DFT results

Ca₂MnIr₃ in R3̄m was studied in r²SCAN, where its largest spin moment within a sphere equals 3.61 μB.
bismuth(III) oxide in Pbcn was studied in r2SCAN+rVV10, where its field gradient Vzz (Bi) equals -48.8 ×10²¹ V/m², its field gradient's asymmetry (Bi) equals 0.08, its quadrupole coupling size (Bi) equals 498 MHz and its highest NQR line (Bi) equals 82.9 MHz.
V6InSi in Pm-3 was studied in r²SCAN, where its states at the Fermi level per eV per atom of its element (V 3d) equals 1.55, its states at the Fermi level per eV per atom of its element (In 5s) equals 0.024, its states at the Fermi level per eV per atom of its element (In 5p) equals 0.35 and its states at the Fermi level per eV per atom of its element (Si 3p) equals 0.19.
Ca₄GeP₄ in P4₂/nmc was studied in r2SCAN shifted to the HSE06 gap, where its refractive index at 589 nm (across c) equals 3.41 and its refractive index at 589 nm (along c) equals 3.38.